Computed values

r²SCAN+rVV10 predicts that FeScAlCrTe₆ (space group No. 11) has an enthalpy of formation of -0.55 eV per atom.

r2SCAN meta-GGA predicts that Pd₃Cu₄Ag (space group No. 229) has an enthalpy of formation of -0.10 eV per atom.

r2SCAN meta-GGA predicts that LiBe3O2(BO3) (space group P21) has an enthalpy of formation of -2.73 eV per atom.

r2SCAN meta-GGA predicts that V₂P (space group No. 58) (non-spin-polarized) has an enthalpy of formation of -0.85 eV per atom.

r2SCAN meta-GGA predicts that Ba₃Zn₃N₄ (space group No. 1) (non-spin-polarized) has an enthalpy of formation of -0.41 eV per atom.

r²SCAN+rVV10 gives Ru₂VO₇ (space group No. 9) an enthalpy of formation of -1.61 eV per atom.

r2SCAN meta-GGA predicts that Mn₂Co₃Ga (space group No. 65) has an enthalpy of formation of -0.17 eV per atom.

r2SCAN meta-GGA predicts that SrCaO₂ (space group No. 166) (non-spin-polarized) has an enthalpy of formation of -3.07 eV per atom.

r2SCAN meta-GGA predicts that CuTiMoS₄ (space group No. 74) has an enthalpy of formation of -1.02 eV per atom.

r2SCAN meta-GGA gives Cr₂MnGe (space group No. 129) an enthalpy of formation of -0.05 eV per atom.

HSE06 hybrid DFT predicts that BiFeO₄ (space group No. 109) has an enthalpy of formation of -1.10 eV per atom.

r²SCAN+U gives CoFe2In3AlO10 (space group R3m) an enthalpy of formation of -1.99 eV per atom.

r2SCAN meta-GGA predicts that P2SeS4 (space group I-4) has an enthalpy of formation of -0.14 eV per atom.

HSE06 hybrid DFT gives KBiScOsO6 (space group P21) an enthalpy of formation of -1.84 eV per atom.

HSE06 hybrid DFT gives La₆NiAl₄SiO₁₈ (space group No. 139) an enthalpy of formation of -3.28 eV per atom.

r2SCAN meta-GGA predicts that orthorhombic YNiO₃ perovskite has an enthalpy of formation of -2.52 eV per atom.

r2SCAN meta-GGA gives EuTiCr₃As₅ (space group No. 156) an enthalpy of formation of -0.72 eV per atom.

r2SCAN meta-GGA predicts that CoTe (space group No. 216) has an enthalpy of formation of 0.01 eV per atom. Measurements on CoTe (P63/mmc) find a formation enthalpy of -39 kJ/mol (298 K).

r2SCAN meta-GGA predicts that Mn₃Bi (space group No. 194) has an enthalpy of formation of 0.16 eV per atom.

r2SCAN meta-GGA gives Ta₃B (space group No. 59) an enthalpy of formation of -0.45 eV per atom.

r2SCAN meta-GGA predicts that RbNaZn₂Se₃ (space group No. 15) (non-spin-polarized) has an enthalpy of formation of -1.05 eV per atom.

r2SCAN meta-GGA predicts that TiW₃Si₂ (space group No. 178) has an enthalpy of formation of -0.34 eV per atom.

r²SCAN+U gives Ge₃MoO₆ (space group No. 2) an enthalpy of formation of -1.71 eV per atom.

r²SCAN+rVV10 predicts that AlVSeS3 (space group P21/m) has an enthalpy of formation of -0.86 eV per atom.

r²SCAN+U predicts that TaWO₅ (space group No. 32) has an enthalpy of formation of -2.62 eV per atom.

r²SCAN+U predicts that MnScThO5 (space group Pc) has an enthalpy of formation of -3.40 eV per atom.

r2SCAN meta-GGA gives W₂Ga₅ (space group No. 127) (non-spin-polarized) an enthalpy of formation of 0.04 eV per atom.

r²SCAN+rVV10 predicts that WMoO₅ (space group No. 14) has an enthalpy of formation of -2.20 eV per atom.

r²SCAN+rVV10 predicts that Mn₅AgAs₂ (space group No. 13) has an enthalpy of formation of -0.24 eV per atom.

r2SCAN meta-GGA predicts that Nb2Rh2B3 (space group P63/mmc) has an enthalpy of formation of -0.60 eV per atom.

r2SCAN meta-GGA predicts that SrScIO6 (space group P312) has an enthalpy of formation of -2.09 eV per atom.

r²SCAN+rVV10 gives Ta₂WO₇ (space group No. 71) an enthalpy of formation of -2.62 eV per atom.